Simulation summary

Within harmonic transition-state theory on r2SCAN+rVV10//rev-vdW-DF2, acac* + NH<sub>3</sub>* → Hacac* + NH<sub>2</sub>* on Rh(211) (Hacac: acetylacetone (enol), acac: acetylacetonate) (remark: the same calculation in rev-vdW-DF2 missed its lab check on barriers; a lower minimum lies just before the saddle; the slab's lower magnetic state isn't used) is found to have a log10 of the forward reaction rate per site in s⁻¹ at unit coverages and 200 °C of 2.3, a log10 of the forward reaction rate per site in s⁻¹ at unit coverages and 300 °C of 3.8 and a log10 of the forward reaction rate per site in s⁻¹ at unit coverages and 400 °C of 4.9.
the transition state of the gas-phase reaction MoO2Br2 + SiH(OSiH3)3 → Mo(OSi(OSiH3)3)(OH)Br2 (singlet path; second reactant: a molecular model of a hydride; surface modeled: silica) was studied in ωB97X-D3(BJ), where its r(H–Si) for the bond being broken equals 1.74 Å, its order of the breaking hydrogen-silicon bond from Mayer analysis equals 0.46, its distance between the H and O atoms of the bond being made equals 1.41 Å, its H–O Mayer bond order (forming bond) equals 0.32, its distance between the Si and O atoms of the bond being made equals 1.87 Å and its Si–O Mayer bond order (forming bond) equals 0.66.